compound	space group	system	functional	remark	result
Ta-terminated CuAl2-type Ta2Si(110) with a flat, clean surface	-	cut with its top layer 0.75 Å above the next (Si) layer, primitive surface cell	r2SCAN	-	relative change of the spacing between the first and second atomic layers on relaxation -72.2 %
bare Ru(0001)	-	reaction C5H9O2* → C5H9O* + O* at a full inhibitor layer of pivalic acid (bound by tBuCOOH → C5H9O2* + ½ H2; 3.8 per nm²), 1.57 nm² cell	r2SCAN+rVV10	-	dTS(C–O) of the bond cleaved in the reaction 1.70 Å; lower bound on the magnitude of the imaginary vibrational frequency at the transition state 398 cm⁻¹
inward diffusion of H at the stepped Mo(321) surface	-	the most weakly bound atom of an adsorbed layer of 10.8 H atoms/nm² (6 per cell), with the others left on the surface, from its most stable site on the surface to that up to 2.15 Å deep, no tunneling	RPBE + harmonic transition-state theory on rescaled rev-vdW-DF2 geometries and vibrations	not checked against measurements; a lower route may have been missed	lg(k/s⁻¹) at 200 °C -1.3; lg(k/s⁻¹) at 300 °C 1.2; lg(k/s⁻¹) at 400 °C 3.0
clean Si(111)-2×2 with adatoms	-	reaction SiH3Cl(g) → SiH2Cl* + H* (dissociative adsorption; SiH2Cl goes to the Si rest atom and H to the Si adatom) at an adatom and the nearest rest atom (bare Si and bare Si), 1.54 nm² cell	RPBE//r2SCAN+rVV10	r2SCAN+rVV10 missed its lab check on barriers	activation energy from the adsorbed state 0.66 eV; energy of the transition state with respect to the infinitely separated reactants 0.82 eV; reverse activation energy 2.11 eV; overall energy barrier (largest rise from any state to a subsequent one) 0.82 eV
ZrF₄(1̄11) in the β phase	-	reaction Zr* + 4 F* + 4 CH4(g) → Zr vacancy + Zr(CH3)4(g) + 4 HF(g) at a top Zr atom (originally bonded to 6 F), 1.80 nm² cell	RPBE//r2SCAN+rVV10	r2SCAN+rVV10 missed its lab check on which materials etch	energy of the overall reaction per atom removed 10.30 eV
bare Ru(0001) surface versus a methylated amorphous SiO₂ surface used to model SiOCH, with 2.8 Si-CH₃ and 1.4 OH per nm²	-	initial uptake of (1-ethyl-1,4-cyclohexadiene)(ethylbenzene)ruthenium after the inhibitor acetic acid (100 Pa; a layer with a one-molecule gap in each cell wherever it stays, which leaves SiOCH with none), precursor at 10 Pa	transition-state theory on r2SCAN+rVV10 (no better than guessing on published processes)	this method missed its lab check on sticking probabilities; first steps on ideal surfaces, not a film's selectivity; one patch of a glass that a learned potential made; the limits are for a further step that takes 1 s or no time; the slab may have a lower form; this approach missed its lab check on selectivity; uptake on Ru(0001) is rough; uptake on SiOCH may be too low	lower bound on the uptake rate on Ru(0001) relative to that on SiOCH at 150 °C, as log10 -15.6; lower bound on the uptake rate on Ru(0001) relative to that on SiOCH at 250 °C, as log10 -12.1; lower bound on the uptake rate on Ru(0001) relative to that on SiOCH at 350 °C, as log10 -9.8; log10(uptake rate on Ru(0001) / uptake rate on SiOCH) at 150 °C, upper limit -13.6; log10(uptake rate on Ru(0001) / uptake rate on SiOCH) at 250 °C, upper limit -8.0; log10(uptake rate on Ru(0001) / uptake rate on SiOCH) at 350 °C, upper limit -5.0
non-crystalline Al₂O₃ with 7.2 F atoms per square nanometre	-	reaction Al* + 3 F* + Sn(acac)2(g) → Al vacancy + AlF2(acac)(g) + SnF(acac)(g) at a top Al atom (originally bonded to 2 O and 2 F), 1.11 nm² cell	rev-vdW-DF2//r2SCAN+rVV10	r2SCAN+rVV10 missed its lab check on which materials etch; one patch of a glass that a learned potential made; the surface is metastable, as it has a lower form	energy of the overall reaction per atom removed 1.46 eV
pristine AlN(101̄0)	-	surface Al atom (bonded to 3 N, and to F of the adsorbate; 0.1 Å below the adsorbate-free surface's top heavy atom; one of 2 alike) beside reacted SiF4 (split into F3Si (on Al and N) and F (on Al)), coverage 1.08 per nm²	r2SCAN on r2SCAN+rVV10 geometries	other products may be lower	initial-state Bader charge of Al (no core hole) 2.41 e; Bader charge on Al in the core-hole state, including the charge of the hole 2.72 e; full span of initial-state Al 2p3/2 XPS shifts within the set of like atoms (highest − lowest) 0.17 eV
hafnon (hafnium orthosilicate)	-	silicon-site vacancy, net spin 1 μB at charge -3 and 0 μB at charge -4, in a metastable form at charge -4	HSE06	one charge is never the lowest (negative U); such energies were too low in their lab check	vertical emission energy for radiative electron capture at charge state -3 2.49 eV; vertical excitation energy from the defect level to the CBM, initial charge state -4 5.65 eV; vertical luminescence energy for valence-band hole capture, initial defect charge -4 1.59 eV; vertical absorption energy for exciting a valence band electron to the defect at charge -3 4.75 eV
one Cu-for-Si substitution 1.4 Å deep in NiSi₂(111) with Si termination	-	-	RPBE on rescaled rev-vdW-DF2 geometries	the same calculation in rev-vdW-DF2 missed its lab check on pure metals	substitutional formation energy E_form (Cu supplied by solid copper, Si removed to solid silicon) 0.23 eV; segregation energy E_seg with respect to the same type of site at a depth of 4.6 Å (negative if this site is favoured) 0.43 eV
NH₂⁻ formation from TiCl₃(NH₂) by gas-phase DEA with loss of neutral TiCl₃	-	-	PBE0-D3(BJ)//ωB97X-D3(BJ)	not checked against measurements	thermochemical reaction threshold ΔE(0 K) 2.74 eV
gaseous NI2⁻	-	in loosely held pieces, anion of: nitrogen diiodide	ωB97M-V//ωB97X-D3(BJ)	-	ground-state spin multiplicity (2S + 1) 3
clean Ir(111)	-	Ti atom (in I2Ti; bonded to 2 I, and to 4 Ir of the surface) of reacted TiI4 (split into I2Ti (on Ir) and 2 × I (on Ir)), coverage 0.98 per nm²	RPBE ΔSCF on r2SCAN+rVV10 geometries	not checked against measurements; other products may be lower; less sure for a transition metal in a compound	core-level Ti 2p3/2 binding-energy shift (relative to Ti bonded to 4 I in gaseous titanium tetraiodide, after adding the adsorbate-free surface's work function) -3.07 eV
H loss from CH₃CH₂CH₂* to give CH₃CHCH₂* and H* on the N-terminated (101̄1) facet of epsilon-TaN	-	-	RPBE//rev-vdW-DF2	-	activation energy from the adsorbed reactant 0.28 eV
m-hafnium dioxide	-	nitrogen at the oxygen position paired with nitrogen at the oxygen position, charge +2, at a 3-fold site of O, C1 symmetry, atom: the other of the defect's two N, with 1 N and 2 Hf as neighbours	r2SCAN	the ground state's spin is unsure	ωE (stiffest axis, all other atoms clamped) 1038 cm⁻¹; Einstein wavenumber along the intermediate principal axis (all other atoms fixed) 510 cm⁻¹; single-atom vibrational frequency in the softest direction with all other atoms frozen 333 cm⁻¹
rutile TiO2 with 1 N for O and 1 interstitial H in 16 formula units	-	lowest arrangement found, stress-free, space group Cm	PBEsol	not checked against measurements; the rutile cell can't hold a distortion that may lower it	wavenumber of the lowest-lying optic mode at the Brillouin-zone centre (49-atom cell, no LO–TO splitting) 57 cm⁻¹; highest optic-mode wavenumber at the Brillouin-zone centre (cell of 49 atoms, LO–TO splitting omitted) 3154 cm⁻¹
an adlayer of CN on Si-terminated TaSi2(10-12)	-	1.53 nm² cell	rev-vdW-DF2	not checked against measurements; the surface itself rearranges	integral formation energy per adsorbate at 5.2 nm⁻² coverage, vs. CH₄(g), NH₃(g) and H₂(g) 2.11 eV
LuSn₂	Cmcm	r2SCAN structure, axes c < a < b	r2SCAN	-	ballistic-limit conductance per cross-sectional area, current crossing the (111) plane 0.522 ×10¹⁵ S/m²
hydroxyl-covered wurtzite-type ZnO(0001) with 5.6 bridged OH groups per nm²	-	band of the symmetric Mo-O stretch of O bonded to Mo and Zn (mixed with the skeletal bend at Zn bonded to four O; one mode per cell) at the reacting site after the step O-H* + MoO2Cl2 → O-MoO2Cl* + HCl, 1.1 nm² cell	PBEsol	not checked against measurements; the slab has an unscreened polarization field; the product may have lower forms; rough, from few k-points	absolute IR intensity A per cell (E ∥ surface, both directions summed) 5.6 km/mol
reactant complex for the gas-phase reaction of Si(CH₃)₃(OCH₃) with Si(OH)(OSiH₃)₃ to give Si(CH₃)₃(OSi(OSiH₃)₃) and CH₃OH	-	singlet; second reactant: a molecular model of a lone silanol; surface modeled: silica	ωB97X-D3(BJ)	-	d(H–O) for the bond formed by the reaction 1.78 Å; Mayer bond index of the H-O bond that the reaction creates 0.06
gaseous Al(OMe)3⁻	-	doublet, anion of: trimethoxoaluminium	ωB97X-D3(BJ)	the ion is at best metastable	r(Al-O) (center to ligand) 1.760 Å; ∠O–Al–O 109 degrees
SiH3 adsorbed on Si-terminated tetragonal MoSi2(112) precovered with 19.4 Mo per nm²	-	1.24 nm² cell	RPBE//rev-vdW-DF2	the same calculation in rev-vdW-DF2 missed its lab check on clean surfaces; the surface itself rearranges; an adsorbed state may be short-lived	formation energy w.r.t. SiH₄(g) + H₂(g) -1.92 eV; ΔE_ads relative to the clean surface (positive = weaker adsorption) -1.41 eV
vacancy-compensated Co-doped Pca2₁ ZrO₂, Co on 6.25% of cation sites and vacancies on 3.12% of O sites	-	stress-free, one quasi-random Zr30Co2O62 cell	r2SCAN+rVV10	not checked against measurements	lattice parameter a 5.251 Å; b 5.055 Å; c 5.103 Å
InGaZnO₄ (IGZO)	P2/m	oxygen divacancy, Ga and Zn ordered in rows, charge +2, on the O site with 1 Zn at 1.98 Å and 3 In at 2.15 to 2.17 Å, atom: Zn with 4 O at 1.89 to 2.09 Å, 2.2 Å from the defect	r2SCAN ΔSCF	such values missed their lab check, which had only other elements	Zn 2p binding energy shift with respect to the pristine bulk 0.87 eV; Zn 2p BE shift due to initial-state effects, relative to the perfect lattice 1.12 eV; ΔEB(Zn 2p) due to final-state effects (vs. the pristine host) -0.25 eV
polar orthorhombic (Pca21) Hf0.5Zr0.5O2 with Gd on 12.5% of the cation sites, Ti on 6.25% of the cation sites and compensating vacancies on 3.12% of the O sites	-	stress-free, one quasi-random Hf13Zr13Gd4Ti2O62 cell, uniform polarization reversal with oxygen crossing the cation planes, through Pbcm	r2SCAN	not checked against measurements; the polar phase is strongly distorted	ferroelectric switching barrier 144.5 meV per formula unit; ΔE(reversed − initial), same dopant site occupancy 42.0 meV per formula unit; half of the polarisation reversal 2P_s along the c-axis 70.4 μC/cm2
bare TiN(100)	-	reaction [C6H6N]* + Ru(tmm)(CO)3 → [C6H6N]Ru(tmm)(CO)2* + CO (Ru(tmm)(CO)3 = tricarbonyl(trimethylenemethane)ruthenium) at a full inhibitor layer of aniline (bound by aniline → C6H6N* + ½ H2; 4.5 per nm²), 1.78 nm² cell, gas at 10 Pa	transition-state theory on r2SCAN+rVV10	not checked against measurements; from a constrained structure, not a true saddle; its electronic state is in doubt; the final products' energy is unknown; with estimated vibrations	log10(r_net / s⁻¹) per site at 150 °C, competing reactions neglected -65.5; log10(r_net / s⁻¹) per site at 250 °C, competing reactions neglected -53.5; log10(r_net / s⁻¹) per site at 350 °C, competing reactions neglected -45.2
gas-phase dissociation Co(NH2)(chd) → Co(NH2) + chd	-	chd: 1,3-cyclohexadiene	ωB97M-V//ωB97X-D3(BJ)	not checked against measurements; a ground state's spin is unsure; spin-contaminated	bond dissociation energy (BDE) at 0 K 1.70 eV
monoclinic ZrO2	P21/c	Os on Zr's site, net spin 2 μB at charge 0 and 1 μB at charge -1	HSE06	such values missed their lab check	energy released on relaxing charge state 0 from the equilibrium geometry of charge state -1 to its own 0.84 eV; S (q = 0, from the q = -1 geometry) 15; effective vibrational energy ħΩ of the charge 0 state along the 0/-1 configuration coordinate 48 meV; energy released on relaxing charge state -1 from the equilibrium geometry of charge state 0 to its own 0.84 eV; S (q = -1, from the q = 0 geometry) 15; effective vibrational energy ħΩ of the charge -1 state along the 0/-1 configuration coordinate 46 meV
pair of neutral P and Cd atoms in vacuum	-	lowest electronic state found, head-on collision, by centre-of-mass energy	scalar-relativistic LDA	not checked against measurements	minimum approach distance at an energy of 1000 eV 0.550 Å; minimum approach distance at an energy of 3000 eV 0.3742 Å
sinoite (disilicon dinitride oxide)	-	titanium at an interstitial site	DD-RSH-CAM	-	d_min(Ti–O), q = +3 2.08 Å; d_min(Ti–O), q = +2 2.18 Å; d_min(Ti–O), q = +1 2.23 Å; d_min(Ti–N), q = -1 2.30 Å; d_min(Ti–O), q = -3 1.94 Å
gas-phase protolysis Ir(EtCp)(cod) + N2H4 → Ir(NH2NH)(cod) + EtCpH	-	EtCpH: 1-ethylcyclopentadiene, cod: 1,5-cyclooctadiene	ωB97X-D3(BJ)	-	ΔS_rxn at 298 K and 1 bar 27.8 J/(mol K); zero-point energy difference (products minus reactants) -4.0 kJ/mol
H interstitial in 3:1:2 (In:Ga:Zn) amorphous In-Ga-Zn oxide	-	168-atom sample no. 7	HISS + transition-state theory with r2SCAN prefactors	a learned potential made the glass; the activation energy is too high, to judge by measurements	activation energy of the defect diffusion coefficient, charge +1, 100–400 °C 1.45 eV; common logarithm of the pre-exponential diffusion constant D₀ in cm² s⁻¹, charge state +1, 100 to 400 °C -0.6